Computed values

[r2SCAN+rVV10] methylated silica glass (SiCOH) with three Si atoms for every two methyl groups (simulation cell Si₂₇C₁₈O₄₅H₅₄), reaction Si-O + H2 → Si-H + H-O of one molecule with one Si-O bond, at one 1.63 Å bond picked for a low transition state, with the attacked Si bonded to 3 O and 1 C, and the leaving O to 2 Si at an angle of 134° to the bond, with the molecule beside it, before it reacts (remark: the glass is a bond-switching model): leaving-group distance d(Si–O_lg) at the attacked Si = 1.63 Å, r(Si_attacked–H_mol) for the molecule's attacking atom = 3.32 Å, H–H separation between the attacking and transferring atoms of the molecule = 0.74 Å, d(O_leaving–H_transferred) = 2.55 Å